Simulation summary

We ran SevenNet-0 (machine-learned potential) on NiGaO₃ (P6₃/mmc, no. 194) (-0.5% biaxial strain in the (11-20) plane) and found that its lowest q = 0 optical phonon frequency ν_opt (minus sign if imaginary) is 62.79 cm-1.
We ran DFT-PBEsol on LaRhBN (P4/nmm, no. 129) and found that its lowest q = 0 optical phonon frequency ν_opt (minus sign if imaginary) is 109.7 cm-1, its phonon-limited resistivity along the c axis at 300 K is 18.27 μΩ-cm and its electron mean free path at 300 K is 12.77 nm.
When Hf₂AuC (R3m, no. 160) is calculated with PET-OMAD-S (machine-learned potential), the lowest q = 0 optical phonon frequency ν_opt (minus sign if imaginary) is 73.69 cm-1.
When Sc₂AlN₃ (C2/m, no. 12) is calculated with DFT-PBEsol, the lowest q = 0 optical phonon frequency ν_opt (minus sign if imaginary) is 162.1 cm-1.
We ran DFT-PBEsol on ZrW₂Mo₂C₅ (P3m1, no. 156) and found that its lowest q = 0 optical phonon frequency ν_opt (minus sign if imaginary) is 84.46 cm-1, its phonon-limited in-plane resistivity ρ_ab at 300 K is 18.71 μΩ-cm, its phonon-limited resistivity along the c axis at 300 K is 66.55 μΩ-cm, its electron-phonon coupling strength λ is 0.426 and its electron mean free path at 300 K is 8.118 nm.
When Ti6PdPt (Pm-3) (+2.25% biaxial strain in the (110) plane, other dimensions held) is calculated with PET-OMat-S (machine-learned potential), the lowest q = 0 optical phonon frequency ν_opt (minus sign if imaginary) is 111.9 cm-1.
We ran DFT-PBEsol on Si₇C (Pm, no. 6) and found that its lowest q = 0 optical phonon frequency ν_opt (minus sign if imaginary) is 75.96 cm-1.
When KNa₂Au₃SbAs (R3m, no. 160) is calculated with SOGGA, the lowest q = 0 optical phonon frequency ν_opt (minus sign if imaginary) is 44.43 cm-1.
We ran DFT-r2SCAN on AuAgIn₂O₄ (P-6m2, no. 187) (at 4 GPa) and found that its lowest q = 0 optical phonon frequency ν_opt (minus sign if imaginary) is 24.14 cm-1.
When Sr₆AuN (C2/m, no. 12) is calculated with DFT (LDA), the lowest q = 0 optical phonon frequency ν_opt (minus sign if imaginary) is 50.42 cm-1.
When In₂Ga₂NAs₃ (P3m1, no. 156) is calculated with DFT-PBEsol, the lowest q = 0 optical phonon frequency ν_opt (minus sign if imaginary) is 34.93 cm-1.
When ScAsO3 (R3m) is calculated with DFT-r2SCAN, the lowest q = 0 optical phonon frequency ν_opt (minus sign if imaginary) is 181.4 cm-1, the average electronic part of the relative permittivity is 3.747, the mean long-wavelength refractive index is 1.936 and the refractive index difference n_e − n_o is -0.126.
We ran DFT-r2SCAN on Pt3ZnGa2 (P4/mmm) and found that its lowest q = 0 optical phonon frequency ν_opt (minus sign if imaginary) is 32.85 cm-1.
We ran DFT-r2SCAN on ZrPdNiSi2 (I-4m2) and found that its lowest q = 0 optical phonon frequency ν_opt (minus sign if imaginary) is 107.6 cm-1.
We ran DFT-r2SCAN on Sn₂GeSi₉ (P3m1, no. 156) (+2.4% uniaxial strain along [0001], other dimensions held) and found that its lowest q = 0 optical phonon frequency ν_opt (minus sign if imaginary) is 42.75 cm-1.
When W₂Ag (Fmmm, no. 69) is calculated with EAM (force field), the lowest q = 0 optical phonon frequency ν_opt (minus sign if imaginary) is 54.22 cm-1.
When Ir₄Cd₄AlB (C2/m, no. 12) is calculated with DFT-PBEsol, the lowest q = 0 optical phonon frequency ν_opt (minus sign if imaginary) is 70.37 cm-1.
We ran DFT-PBEsol on Nb₄Rh₄Bi₃Sb (P-43m, no. 215) and found that its lowest q = 0 optical phonon frequency ν_opt (minus sign if imaginary) is 46.57 cm-1.
When CoAuCu (P3m1, no. 156) is calculated with DFT-PBEsol, the lowest q = 0 optical phonon frequency ν_opt (minus sign if imaginary) is 80.02 cm-1.
We ran rVV10 on PtSSe (C2/m, no. 12) (-1.2% biaxial strain in the (100) plane) and found that its lowest q = 0 optical phonon frequency ν_opt (minus sign if imaginary) is 94.49 cm-1.
We ran DFT-r2SCAN on InAlB2P4 (Pmm2) (at 5 GPa) and found that its lowest q = 0 optical phonon frequency ν_opt (minus sign if imaginary) is 87.74 cm-1.
We ran MACE-MPA-0 (machine-learned potential) on SmSb₂O₄Br (P4/mmm, no. 123) and found that its lowest q = 0 optical phonon frequency ν_opt (minus sign if imaginary) is 58.35 cm-1.
When CdHg₂Zn₂Se₅ (R3m, no. 160) is calculated with Stillinger-Weber (force field), the lowest q = 0 optical phonon frequency ν_opt (minus sign if imaginary) is 29.97 cm-1.
When CaPtAu₂ (P4/mmm, no. 123) is calculated with DFT-r2SCAN, the lowest q = 0 optical phonon frequency ν_opt (minus sign if imaginary) is 91.25 cm-1.
When Sr₃AlO (Pm-3m, no. 221) (on the lattice of Sr3InO) is calculated with DFT-r2SCAN, the lowest q = 0 optical phonon frequency ν_opt (minus sign if imaginary) is 83.31 cm-1.
We ran DFT-r2SCAN on Sr₂HfSe₄ (Pbam, no. 55) (on the lattice of Sr2HfS4) and found that its lowest q = 0 optical phonon frequency ν_opt (minus sign if imaginary) is 35.62 cm-1.
When TiV₂Co₆Sn₃ (Immm, no. 71) (at 4 GPa) is calculated with PET-OMat-S (machine-learned potential), the lowest q = 0 optical phonon frequency ν_opt (minus sign if imaginary) is 94.08 cm-1.
When SrCdSi (P6₃/mmc, no. 194) (on the lattice of SrAgSi) is calculated with optPBE-vdW, the lowest q = 0 optical phonon frequency ν_opt (minus sign if imaginary) is 61.30 cm-1.
We ran SevenNet-0 (machine-learned potential) on Pd₆GeSi₂ (P-62m, no. 189) (remark: doubtful: it relaxed to a cell whose proportions differ from the given one's by over 8%) and found that its lowest q = 0 optical phonon frequency ν_opt (minus sign if imaginary) is 40.09 cm-1.
We ran MACE-MPA-0 (machine-learned potential) on La₂YO₃ (P-3m1, no. 164) (+2.4% biaxial strain in the (0001) plane) and found that its lowest q = 0 optical phonon frequency ν_opt (minus sign if imaginary) is 94.20 cm-1.
We ran DFT-PBEsol on ZnYScSSe₃ (P1, no. 1) (on the lattice of ZnScInSSe3) and found that its lowest q = 0 optical phonon frequency ν_opt (minus sign if imaginary) is 59.38 cm-1, its average electronic part of the relative permittivity is 6.605 and its mean long-wavelength refractive index is 2.570.
When Na2CaMgAs2 (P-4m2) is calculated with N12, the lowest q = 0 optical phonon frequency ν_opt (minus sign if imaginary) is 37.36 cm-1.